First-principles data

With DLPNO-CCSD(T)/CBS//B3LYP-D4 plus ωB97M-V/SMD solvation, we obtain for F⁻ attack on a SiH2(GeH3)-GeH3 cluster representing SiGe with Si–Ge bond rupture in aqueous medium (with 2 extra explicit water molecules and 1 M etchant, via an associative route) (remark: this method missed its lab check) a free energy of the product complex with respect to the isolated reactants at 25 °C of -20.6 kJ/mol.